First-principles data

Y6ScGaN8 in P2/m (+3% biaxial strain in the (001) plane) was studied in GGA-PBEsol, where its strain energy per atom equals 26.82 meV/atom and its average of the two in-plane principal stresses (tension taken as positive) equals 10.38 GPa.
Ag2ZnCl4 in Aem2 was studied in GFN1-xTB (tight binding), where its atomic volume equals 26.8 Å^3/atom.
Within GGA-PBEsol, Ba3Mn2FeO9 in P3m1, #156 is found to have a density of states within about 0.4 eV of the Fermi energy of 0.409 states/eV per atom, a spin polarization P close to the Fermi level of 34.21 % and a largest local spin magnetic moment μ_spin of 3.046 Bohr magnetons.
Pb3CdSe4 in P4/mmm was studied in MS2, where its calculated band gap equals 0.00 eV.